Calculated properties

Q: What does r2SCAN, for the best-conducting or the mean polarisation give for lithium nickel zinc silicide (Li6NiZn2Si3) (space group Imm2, #44)?
A: The energy of the lowest plasmon for the best-conducting or the mean polarisation is 1.80 eV.

Task: estimate the HSE result for BaHgTeSe (space group Cmc21, #36).
Answer: calculated least direct gap 1.40 eV